Calculated properties

Calculations on an O atom (in ClMoO2; bonded to Mo) of the adsorbed product of the step O-H* + MoO2Cl2 → O-MoO2Cl* + HCl on hydroxylated (0001) surface of hexagonal La$_{2}$O$_{3}$ with 10.0 OH groups per nm² (coverage 0.83 per nm²) with PBEsol ΔSCF on r2SCAN+rVV10 geometries (remark: its lab check passed, but had no case like this; one of several forms of this termination; the surface is metastable, as it has a lower form; the product may have lower forms; a little less sure, as it converged slowly) yield a core-level O 1s binding energy (from the vacuum level of the adsorbate-free surface, calibrated to one measured line) of 534.59 eV.

With PBEsol ΔSCF on r2SCAN+rVV10 geometries, we obtain for an O atom (in a molecule with no bond to the surface; bonded to H and C; accepting 2 H bonds from O, donating an H bond to O) of intact adsorbed MeOH on hydroxylated α-Al$_{2}$O$_{3}$(0001) termination with 15.3 μ-OH/nm² (coverage 0.73 per nm²) a core-level O 1s binding energy (from the vacuum level of the adsorbate-free surface, calibrated to one measured line) of 536.90 eV and a core-level O 1s binding-energy shift (relative to the substrate's own line) of 2.56 eV.

With HSE06 ΔSCF on r2SCAN+rVV10 geometries, we obtain for a surface O atom (bonded to Si, and to Y of the adsorbate; level with the adsorbate-free surface's top heavy atom; one of 2 alike) beside the adsorbed product of the step Y-O-H* + HfCl4 → Y-O-HfCl3* + HCl (earlier: YCp3 binds at O-H and loses Cp as CpH, then H2O replaces the grafted group's Cp with OH, releasing CpH (twice)) on α-cristobalite SiO$_{2}$(101) with 4.9 Q³ silanols/nm² (coverage 0.61 per nm²) (remark: its lab check passed, but had no case like this; one OH had gained or lost an atom beforehand, which the equation doesn't show; the product may have lower forms) a core-level O 1s binding energy (from the vacuum level of the adsorbate-free surface, calibrated to one measured line) of 536.07 eV and a core-level O 1s binding-energy shift (relative to the substrate's own line) of -1.88 eV.

Calculations on an O atom (bonded to 2 Si of the surface) of reacted MoO2Cl2 (split into Cl2HMoO (with H from the slab, on Ge) and O (on Si)) on Si0.5Ge0.5(100)-(2×1), with one H on each dimer atom (coverage 0.82 per nm²) with PBEsol ΔSCF on r2SCAN+rVV10 geometries (remark: its lab check passed, but had no case like this; one random arrangement of the alloy; other products may be lower) yield a core-level O 1s binding energy (from the vacuum level of the adsorbate-free surface, calibrated to one measured line) of 535.78 eV.

Calculations on an O atom (bonded to O, and to N of the surface) of intact adsorbed O3 on amorphous Si3N4 with 4.3 NH2 and 4.3 NH per nm² (coverage 0.86 per nm²) with r2SCAN ΔSCF on r2SCAN+rVV10 geometries (remark: its lab check passed, but had no case like this; one small patch, and a learned potential made the glass; the surface is metastable, as it has a lower form; at best metastable, as a reacted form is lower; less sure, as electrons probably drifted into a level that the hole pulls down) yield a core-level O 1s binding energy (from the vacuum level of the adsorbate-free surface, calibrated to one measured line) of 537.30 eV.

Calculations on a surface O atom (bonded to 3 Mo, and to Ga of the adsorbate; 0.2 Å above the adsorbate-free surface's top heavy atom; one of 2 alike) beside reacted GaEt3 (split into C4H10Ga (on O) and C2H5 (on Mo)) on Mo(110), with half a layer of O in threefold hollows (2×1) (coverage 0.89 per nm²) with RPBE ΔSCF on r2SCAN+rVV10 geometries (remark: its lab check passed, but had no case like this; other products may be lower) yield a core-level O 1s binding energy (from the Fermi level, calibrated to one measured line) of 530.66 eV.

Calculations on a surface O atom (bonded to Ga, and to Mo of the adsorbate; 0.4 Å above the adsorbate-free surface's top heavy atom) beside the adsorbed product of the step MoO2Cl2 → MoO2Cl* + Cl* on bare β-Ga2O3(010) (coverage 0.73 per nm²) with PBEsol ΔSCF on r2SCAN+rVV10 geometries (remark: its lab check passed, but had no case like this; the surface is metastable, as it has a lower form; the product may have lower forms) yield a core-level O 1s binding energy (from the vacuum level of the adsorbate-free surface, calibrated to one measured line) of 537.07 eV and a core-level O 1s binding-energy shift (relative to the substrate's own line) of 0.64 eV.

Calculations on an O atom (in CO; bonded to C) of reacted W(CO)6 (split into C5O5W (on Cu) and CO (on Cu)) on clean (111) surface of copper (coverage 1.14 per nm²) with r2SCAN ΔSCF on r2SCAN+rVV10 geometries (remark: its lab check passed, but had no case like this; other products may be lower) yield a core-level O 1s binding energy (from the Fermi level, calibrated to one measured line) of 531.36 eV.

Calculations on a surface O atom (bonded to 3 Hf, and to Hf of the adsorbate; 1.2 Å below the adsorbate-free surface's top heavy atom) beside the adsorbed product of the step O-Hf(C5H5)(NMe2)2* + O3 → O-Hf(NMe2)2(C5H5O3)* (earlier: HfCp(NMe2)3 binds at O-H and loses NMe2 as HNMe2) on monoclinic HfO$_{2}$($\bar{1}$11) hydroxylated to 2.3 bridged and 2.3 terminal OH groups/nm² (coverage 0.76 per nm²) with PBEsol ΔSCF on r2SCAN+rVV10 geometries (remark: its lab check passed, but had no case like this; the product may have lower forms) yield a core-level O 1s binding energy (from the vacuum level of the adsorbate-free surface, calibrated to one measured line) of 535.35 eV and a core-level O 1s binding-energy shift (relative to the substrate's own line) of 0.00 eV.

Calculations on a surface O atom (bonded to Ir, and to C and Al of the adsorbate; 0.9 Å above the adsorbate-free surface's top heavy atom) beside reacted AlMeCl2 (split into AlCl2 (on Ir and O) and CH3 (on O)) on Ir(111), with a quarter layer of O in fcc hollows (2×2) (coverage 0.98 per nm²) with RPBE ΔSCF on r2SCAN+rVV10 geometries (remark: its lab check passed, but had no case like this; other products may be lower) yield a core-level O 1s binding energy (from the Fermi level, calibrated to one measured line) of 531.10 eV.

With r2SCAN ΔSCF on r2SCAN+rVV10 geometries, we obtain for a surface O atom (bonded to Ga and In, and to Ga of the adsorbate; 0.4 Å below the adsorbate-free surface's top heavy atom) beside the adsorbed product of the step O-GaMe2* + H2O → O-GaMe(OH)* + CH4 (earlier: GaMe3 binds at O-H and loses Me as CH4) on amorphous InGaZnO$_{4}$ with 6.9 OH groups/nm² (coverage 0.86 per nm²) (remark: its lab check passed, but had no case like this; one small patch, and a learned potential made the glass; the surface is metastable, as it has a lower form; the product may have lower forms) a core-level O 1s binding energy (from the vacuum level of the adsorbate-free surface, calibrated to one measured line) of 535.02 eV, a core-level O 1s binding-energy shift (relative to the substrate's own line) of 0.47 eV, an initial-state part of the O 1s shift (relative to the substrate's own line) of 0.08 eV and a final-state (screening) part of the O 1s shift (relative to the substrate's own line) of 0.39 eV.

With PBEsol ΔSCF on r2SCAN+rVV10 geometries, we obtain for an O atom (in C4CrO4; bonded to C; one of 2 alike) of reacted Cr(CO)6 (split into C4CrO4 (on Ru) and 2 × CO (on Ru)) on clean (0001) surface of ruthenium (coverage 0.99 per nm²) (remark: its lab check passed, but had no case like this; other products may be lower; a charge-transfer final state, so the main line may lie higher) a core-level O 1s binding energy (from the Fermi level, calibrated to one measured line) of 531.82 eV.

Calculations on a surface O atom (bonded to 3 Y; 0.3 Å below the surface's top heavy atom; one of 12 alike) of bare (111) surface of cubic bixbyite Y$_{2}$O$_{3}$ with HSE06 ΔSCF on r2SCAN+rVV10 geometries (remark: its lab check passed, but had no case like this) yield a core-level O 1s binding energy (from the vacuum level, calibrated to one measured line) of 533.01 eV and a core-level O 1s binding-energy shift (relative to the substrate's own line) of -0.74 eV.

Calculations on an O atom (bonded to C; one of 4 alike) of intact adsorbed Cr(CO)6 on clean NiAl(110) (coverage 1.08 per nm²) with PBEsol ΔSCF on r2SCAN+rVV10 geometries (remark: its lab check passed, but had no case like this; at best metastable, as a reacted form is lower; a charge-transfer final state, so the main line may lie higher) yield a core-level O 1s binding energy (from the Fermi level, calibrated to one measured line) of 533.08 eV.

Calculations on a surface O atom (bonded to 2 Zn, and to Hf of the adsorbate; 0.2 Å below the adsorbate-free surface's top heavy atom) beside the adsorbed product of the step Hf(NMe2)3* → Hf(NMe2)2* + NMe2* (earlier: Hf(NMe2)4 dissociates at its bond to NMe2) on pristine wurtzite ZnO(10$\bar{1}$0) (coverage 0.75 per nm²) with PBEsol ΔSCF on r2SCAN+rVV10 geometries (remark: its lab check passed, but had no case like this; the product may have lower forms) yield a core-level O 1s binding energy (from the vacuum level of the adsorbate-free surface, calibrated to one measured line) of 535.85 eV and a core-level O 1s binding-energy shift (relative to the substrate's own line) of 0.24 eV.

With r2SCAN ΔSCF on r2SCAN+rVV10 geometries, we obtain for a surface O atom (bonded to H and Zr, and to C of the adsorbate; 0.7 Å above the adsorbate-free surface's top heavy atom) beside intact adsorbed hexafluoroacetylacetone (enol) on hydroxylated m-ZrO$_{2}$($\bar{1}$11) at a bridging OH coverage of 4.5 nm⁻² (coverage 0.75 per nm²) (remark: its lab check passed, but had no case like this; at best metastable, as a reacted form is lower; a bond of the surface opens) a core-level O 1s binding energy (from the vacuum level of the adsorbate-free surface, calibrated to one measured line) of 537.87 eV, a core-level O 1s binding-energy shift (relative to the substrate's own line) of 3.21 eV, an initial-state part of the O 1s shift (relative to the substrate's own line) of 2.05 eV and a final-state (screening) part of the O 1s shift (relative to the substrate's own line) of 1.16 eV.

Calculations on a surface O atom (bonded to H and 2 Ti, and to Ti of the adsorbate; 1.2 Å below the adsorbate-free surface's top heavy atom) beside the adsorbed product of the step O-Ti(OiPr)3* + H2O → O-Ti(OH)(OiPr)2* + iPrOH (earlier: Ti(OiPr)4 binds at O-H and loses OiPr as iPrOH) on OH-terminated anatase TiO$_{2}$(001) (4.7 terminal OH nm⁻²) (coverage 0.78 per nm²) with HSE06 ΔSCF on r2SCAN+rVV10 geometries (remark: its lab check passed, but had no case like this; the real surface's full reconstruction is left out; the product may have lower forms) yield a core-level O 1s binding energy (from the vacuum level of the adsorbate-free surface, calibrated to one measured line) of 537.32 eV and a core-level O 1s binding-energy shift (relative to the substrate's own line) of 1.56 eV.

With r2SCAN ΔSCF on r2SCAN+rVV10 geometries, we obtain for an O atom (in MoO2; bonded to Mo, and to Ti of the surface; one of 2 alike) of the adsorbed product of the step MoO2Cl* → MoO2* + Cl* (earlier: MoO2Cl2 dissociates at its bond to Cl) on clean TiN(100) (coverage 0.86 per nm²) (remark: its lab check passed, but had no case like this; the product may have lower forms) a core-level O 1s binding energy (from the Fermi level, calibrated to one measured line) of 529.72 eV.

Calculations on an O atom (bonded to C, and to Ga of the surface) of intact adsorbed acetic acid on clean GaN(10$\bar{1}$0) (coverage 1.01 per nm²) with r2SCAN ΔSCF on r2SCAN+rVV10 geometries (remark: its lab check passed, but had no case like this; at best metastable, as a reacted form is lower) yield a core-level O 1s binding energy (from the vacuum level of the adsorbate-free surface, calibrated to one measured line) of 535.19 eV.

With LAK ΔSCF on r2SCAN geometries, we obtain for an O atom (bonded to 1 Ti at 1.80 Å and 2 Hf at 2.10 to 2.50 Å; 2.8 Å from the defect's centre; 1.9 Å into the amorphous HfO2 from the electrode's outer plane) at O on N's site (in the electrode's outer plane) in a stack of amorphous HfO2 between TiN(001) electrodes with 5.2 more O per nm² (remark: atoms' shifts narrowly missed their lab check; one small model of the interface; the stack has a lower, rebuilt form; the oxide's binding energies are probably too high) a core-level O 1s binding energy (from the Fermi level, calibrated to one measured line) of 529.72 eV.

Calculations on an O atom (bonded to 3 Ti at 2.21 to 2.28 Å and 2 Zr at 2.23 to 2.24 Å; 2.5 Å from the defect's centre; 1.4 Å outside the electrode's outer plane that the polarization points away from) at an O vacancy (3.8 Å into the orthorhombic Hf0.5Zr0.5O2 from the electrode's outer plane that the polarization points away from) in a stack of TiN(111)/o-Hf$_{0.5}$Zr$_{0.5}$O$_{2}$/TiN(111) heterostructure with extra O at an areal density of 5.6 nm⁻² with LAK ΔSCF on r2SCAN geometries (remark: atoms' shifts narrowly missed their lab check; one small model of the interface; the oxide has a head-to-head domain wall; the oxide's binding energies are probably too high) yield a core-level O 1s binding energy (from the Fermi level, calibrated to one measured line) of 531.62 eV.